compound  space group  method  result
HfRe  Pm-3m  GGA-PBEsol  density ρ 17.79 g/cm3; DOS at the Fermi level 0.62 per eV per atom
ScMgIrPt intermetallic  F$\bar{4}$3m, No. 216  r²SCAN  density ρ 11.83 g/cm3; decomposition energy (negative if stable) 59 meV atom⁻¹; energy of cohesion 5.59 eV per atom; DOS at the Fermi level 0.26 per eV per atom
La$_{2}$C$_{2}$I  C2/c, No. 15  r²SCAN  density ρ 5.88 g/cm3; energy of cohesion 5.78 eV per atom; DOS at the Fermi level 0.36 per eV per atom
Na$_{2}$HfSe$_{3}$ (sodium hafnium selenide)  C2/c, No. 15  r2SCAN+rVV10  density ρ 5.49 g/cm3; decomposition energy (negative if stable) -130 meV atom⁻¹; energy of cohesion 4.37 eV per atom
LiAgBr$_{2}$ (lithium silver bromide)  I4$_{1}$/amd, No. 141  r2SCAN+rVV10  density ρ 5.12 g/cm3; decomposition energy (negative if stable) 18 meV atom⁻¹; energy of cohesion 3.01 eV per atom
KNaZnPb intermetallic  P2$_{1}$/m, No. 11  r2SCAN+rVV10  density ρ 4.53 g/cm3; energy of cohesion 1.88 eV per atom
Nd2Ti2O5S2  I4/mmm  HSE  density ρ 5.14 g/cm3
ordered Ba$_{0.5}$Ca$_{0.5}$Cl$_{4}$  P$\bar{1}$, No. 2  r2SCAN+rVV10  density ρ 2.68 g/cm3; energy of cohesion 3.27 eV per atom
RaAc$_{2}$Te$_{3}$S$_{3}$  C2/m, No. 12  r2SCAN+rVV10  density ρ 7.05 g/cm3; decomposition energy (negative if stable) 14 meV atom⁻¹; energy of cohesion 4.79 eV per atom; DOS at the Fermi level 0.11 per eV per atom
NaTe3  P4/nmm  r2SCAN+rVV10  density ρ 5.34 g/cm3; decomposition energy (negative if stable) 82 meV atom⁻¹; energy of cohesion 2.55 eV per atom; DOS at the Fermi level 0.24 per eV per atom
RbNaNiF6  F-43m  r2SCAN+U  density ρ 3.57 g/cm3; decomposition energy (negative if stable) 50 meV atom⁻¹
KGeAs  P3m1, No. 156  r2SCAN+rVV10  density ρ 3.86 g/cm3; decomposition energy (negative if stable) 37 meV atom⁻¹; energy of cohesion 3.07 eV per atom
PbThSe (lead thorium selenide)  I4/mmm, No. 139  r²SCAN  density ρ 10.37 g/cm3; decomposition energy (negative if stable) -26 meV atom⁻¹; energy of cohesion 5.03 eV per atom; DOS at the Fermi level 0.28 per eV per atom
Li$_{2}$BeF$_{4}$ (dilithium tetrafluoroberyllate)  Ama2, No. 40  r2SCAN+rVV10  density ρ 1.89 g/cm3; decomposition energy (negative if stable) 51 meV atom⁻¹; energy of cohesion 4.83 eV per atom
MgSbAsO$_{6}$  P312, No. 149  GGA-PBE  density ρ 5.17 g/cm3; decomposition energy (negative if stable) 45 meV atom⁻¹; energy of cohesion 4.47 eV per atom
Fe$_{2}$TiSi (iron titanium silicide)  I4/mmm, No. 139  r²SCAN  density ρ 6.92 g/cm3; energy of cohesion 5.14 eV per atom